trigonal As4SeS (P-3m1) by r2SCAN+D3(BJ) -> density of states within about 0.4 eV of the Fermi level 0.337 states/eV per atom